When Sr3TiAl2O9 (P-3m1, No. 164) (uniaxially strained by +3% along [0001], zero transverse strain) is calculated with GGA-PBEsol, the density of states within about 0.4 eV of the Fermi level is 0.566 states/eV per atom, the energy relative to the unstrained cell is 8.635 meV/atom and the uniaxial stress, positive in tension is 8.411 GPa.